{"formula": "orthorhombic MgSiN₂", "xc": "MACE-MPA-0 (machine-learned potential)", "E_form [eV atom⁻¹]": -1.24}
{"formula": "trigonal tantalum vanadium carbide TaVC", "sg": "P3m1", "case": "(11-20) surface, slab thickness = 4.5 Å", "xc": "GGA-PBE", "computed VBM–CBM gap [eV]": 0.00}